DFT results

According to HSE06, AsO6ScSr2 in No. 225 has a calculated direct band gap of 5.33 eV. According to r2SCAN, Ge6Mn6Sc in No. 191 has a bulk elastic modulus of 139 GPa. At the r2SCAN+rVV10 level, the (100) surface of Li2Mg(CO3)2·2H2O in P21/c shows an ionisation potential from a semi-local functional of 6.05 eV and a semi-local DFT electron affinity (EA) of 0.58 eV. At the HSE06 level, Ba2CaO10Si2Sr3 in No. 65 shows a magnetic moment of 0.00 μB/atom. At the HSE06 level, AgBi11O28Ta4 in No. 1 shows a magnetic moment of 0.00 μB/atom. According to r2SCAN+rVV10, Al5C4N5Si4 in No. 36 has a magnetic moment of 0.00 μB/atom. At the r2SCAN+rVV10 level, the (311) surface of LiAuIn2 in Fm-3m shows a surface energy γ of 0.52 J/m². At the HSE06 level, MgZnP2Se6 in P21 shows a calculated direct band gap of 2.74 eV. At the HSE06 level, CuLiNaO4P in No. 171 shows a calculated band gap Eg of 4.42 eV. At the r2SCAN level, Nb4S8Tb in No. 194 (remark: 4f moments left out; the magnetic order is undecided) shows a magnetic moment of 0.04 μB/atom. At the HSE06 level, Ba2HoO6Ta in No. 225 (remark: 4f moments left out) shows a magnetic moment of 0.00 μB/atom. According to r2SCANh, O36PdSi12Ti5 in No. 5 has a calculated band gap Eg of 3.24 eV. At the r2SCAN level, Mg12Se16TlZn3 in No. 217 (remark: the magnetic order is undecided) shows a magnetic moment of 0.00 μB/atom. At the r2SCAN+rVV10 level, CdSnAs2 in P2/m shows an atomic volume of 27.6 Å^3/atom. At the LDA level, rock-salt CTa shows a bulk elastic modulus of 361 GPa. Experimentally, CTa (Fm-3m) has a bulk modulus of 330 GPa. At the r2SCAN level, MgNNi3 in No. 221 shows a density of 6.61 g/cm^3, a decomposition energy (negative if stable) of 107 meV per atom, a crystal binding energy relative to isolated atoms of 4.29 eV/atom and a total DOS at the Fermi energy of 0.58 per eV per atom. At the r2SCAN+rVV10 level, As2S9 in No. 150 shows a calculated direct band gap of 2.48 eV. At the r2SCAN+rVV10 level, cubic SrZrO3 in Pm-3m shows a density of 5.32 g/cm^3, a decomposition energy (negative if stable) of 54 meV per atom and a crystal binding energy relative to isolated atoms of 6.87 eV/atom. Experimentally, it has a density of 5.48 g/cm³ (cubic perovskite, pycnometry). At the r2SCAN level, Ba2Pd6Si in No. 164 shows a formation energy per atom of -0.54 eV/atom. According to an optimally tuned hybrid (PBE-based, with a spin-orbit correction), CaO4Ta2 in No. 25 has a calculated lowest direct band gap minus fundamental band gap from the optimally tuned hybrid of 0.43 eV. According to HSE06, Ba2F3LuO2Se4Si2 in No. 123 has a calculated direct band gap of 3.33 eV and a calculated energy gap including spin-orbit interaction of 3.13 eV. At the r2SCAN+rVV10 level, H(i) in Hg29Li4Mn2Se32 in No. 35 shows a lattice volume expansion due to a single hydrogen interstitial of -4.5 Å³ and a Δμ_tot of the cell upon incorporation of a single H atom of 0.00 μB. At the r2SCAN level, OsP4Si2 in No. 1 (elements: metals) shows a formation energy of the most stable exchange antisite pair of 3.56 eV. According to r2SCAN, B2NiTa(100) in No. 62 (without spin polarization) has a surface energy γ of 3.19 J/m².